{"compound": "Y4O4S3", "space_group": "Amm2", "system": "(001) surface", "method": "DFT (r2SCAN)", "surface energy [J/m^2]": 1.0}
{"compound": "Zr2NiGe2", "space_group": "C2/m", "system": "(001) surface, no spin", "method": "DFT (r2SCAN)", "surface energy [J/m^2]": 1.7}
{"compound": "InB₃O₆(21-31) surface", "space_group": "P6₃mc, hexagonal", "method": "DFT (r2SCAN)", "remark": "may be polar", "surface energy [J/m^2]": 0.8}
{"compound": "Li₂CdZnP₂(11-20) surface", "space_group": "R3m, rhombohedral", "method": "DFT (r2SCAN)", "surface energy [J/m^2]": 0.6}